When Co substituting for Ti at the I2 intrinsic stacking fault on (0001) in hexagonal Ti (titanium) (P63/mmc, hexagonal) is calculated with RPBE on r²SCAN geometries (remark: not checked against measurements; a lower structure may be missing), the segregation energy at the site closest to the fault plane (negative = bound) is -0.061 eV.
We ran r²SCAN+rVV10 on rescaled rev-vdW-DF2 geometries on the Mo_Co defect 1.9 Å beneath the Co/Si-terminated (110) surface of CoSi2 (Mo relaxes off the site) (remark: the same calculation in rev-vdW-DF2 missed its lab check on pure metals; metastable, as the impurity lies lower away from the site; reference state: metastable, as the impurity lies lower away from the site) and found that its energy change on moving the impurity to this site from an equivalent site 3.8 Å below the surface is -0.50 eV.